{"formula": "OH-terminated amorphous Al2O3 (7.2 OH nm⁻²)", "case": "reaction O-H* + MoCp2H2 → O-MoH2(C5H5)* + CpH (MoCp2H2 = bis(cyclopentadienyl)dihydridomolybdenum) at a full inhibitor layer of aniline (bound by aniline + OH* → C6H6N* + H2O; 4.5 per nm²), 1.11 nm² supercell, gas pressure 10 Pa", "xc": "transition-state theory on HSE06-D3(BJ)//r2SCAN+rVV10", "remark": "not checked against measurements; from a constrained structure, not a true saddle; one patch of a glass that a learned potential made; the final products' energy is unknown; the slab has a lower form; with estimated vibrations", "log10 of the net turnover frequency in s⁻¹ at 150 °C, neglecting competing reactions": -85.2, "log10 of the net turnover frequency in s⁻¹ at 250 °C, neglecting competing reactions": -69.1, "log10 of the net turnover frequency in s⁻¹ at 350 °C, neglecting competing reactions": -58.1}
{"formula": "the reaction OH* → H* + O* on Si-terminated tetragonal MoSi2(112) precovered with 14.5 O per nm²", "case": "1.24 nm² cell", "xc": "optB88-vdW//rev-vdW-DF2", "remark": "not checked against measurements; the surface itself rearranges; the layer rearranges into a lower form than its reference; the layer has a lower arrangement that the search missed; may include a further rebuilding of the surface", "ΔE of reaction with adsorbates at infinite separation [eV]": -0.48}